Computed values

With r2SCAN, we obtain for GaAl2N3 (Imm2) (ε_[001] = +0.75%, uniaxial) a longest Ga–neighbour distance in the first coordination sphere of 1.963 Å and a mean ε_trans of -0.262 %. Calculations on In3GaP2Sb2 (C2) (+1% isotropic strain within the (100) plane) with r2SCAN yield a longest Ga–neighbour distance in the first coordination sphere of 2.670 Å and a perpendicular strain ε_⊥ along the (100) normal of -1.048 %. Calculations on Sc2AgGa3 (Pmm2) (under 12 GPa) with r2SCAN (remark: doubtful: two programs disagree under PBEsol) yield a longest Ga–neighbour distance in the first coordination sphere of 2.490 Å. With r2SCAN, we obtain for Mg2GaSi (Amm2) (ε_[100] = -1.5%, uniaxial) a longest Ga–neighbour distance in the first coordination sphere of 2.927 Å and a mean ε_trans of 0.279 %. Calculations on CdAlGaSe3Te (P1) (-1.5% isotropic strain within the (100) plane) with r2SCAN yield a longest Ga–neighbour distance in the first coordination sphere of 2.605 Å and a perpendicular strain ε_⊥ along the (100) normal of 1.243 %. With HSE06, we obtain for Cu2Ga2STe3 (C2) (+1% biaxial strain in the (001) plane) a longest Ga–neighbour distance in the first coordination sphere of 2.647 Å and a perpendicular strain ε_⊥ along the (001) normal of -0.878 %. Calculations on Ga3AlPAs3 (Pmm2) (+3% biaxial strain in the (001) plane) with r2SCAN yield a longest Ga–neighbour distance in the first coordination sphere of 2.476 Å and a perpendicular strain ε_⊥ along the (001) normal of -2.719 %. With HSE06, we obtain for GaNbO4 (C2/m) (+3% isotropic strain within the (010) plane) a longest Ga–neighbour distance in the first coordination sphere of 2.231 Å and a perpendicular strain ε_⊥ along the (010) normal of -2.405 %.